Computed values

Q: What does DFT-r2SCAN give for the 119Sn Mössbauer spectrum of Ba3Cu2Sn4 (C2/m)?
A: The average Mössbauer isomer shift (IS) referenced to CaSnO$_3$ or SnO$_2$ is 1.97 mm/s.

Task: estimate the DFT-r2SCAN result for hexagonal Zr$_6$PdP$_2$ (zirconium palladium phosphide) (P$\bar{6}$2m).
Answer: bare intraband plasma frequency ħω_p 3.22 eV, minimum unscreened ħω_p over polarizations 2.47 eV, lowest volume plasmon energy E$_p$ 17.83 eV, localised surface plasmon Q factor (−ε$_1$/ε$_2$) for 633 nm light 0.00, opaque-surface solar absorptance α$_{sol}$ 41 % and visible light transmittance of a 10 nm film 21 %

Task: estimate the DFT-r2SCAN result for tetragonal YCu$_2$Zn$_2$ intermetallic (I4/mmm).
Answer: width of the hyperbolic region 0.00 eV and average interband ε₂ between 800 and 2500 nm 34

Task: estimate the DFT-r2SCAN result for ZrTi2Co (Cmcm).
Answer: stiffness matrix element C$_{44}$ 15.6 GPa, stiffness matrix element C$_{55}$ 49.9 GPa and stiffness matrix element C$_{66}$ 70.4 GPa

Q: What does DFT-HSE06 give for Ca2NiVO6 (P21/m)?
A: The calculated band gap is 0.08 eV.

Q: What does r2SCAN+rVV10 give for monoclinic Pd$_2$RhTe$_6$ (palladium rhodium telluride) (C2/m)?
A: The 5p orbital population per Te atom (occupied states) is 4.1 and the centroid of the occupied Te 5p PDOS (E$_F$ = 0) is -3.78 eV.

Task: estimate the r2SCAN shifted to the HSE06 gap result for PaSbH2 (R-3m).
Answer: refractive index perpendicular to the c axis at 589 nm 3.50 and refractive index along the c axis at 589 nm 3.92

Task: estimate the DFT-HSE06 result for monoclinic CsNbCl$_6$ (cesium niobium chloride) (C2/c).
Answer: calculated min. direct gap 3.41 eV and calculated E$_g$ (with SOC) 3.38 eV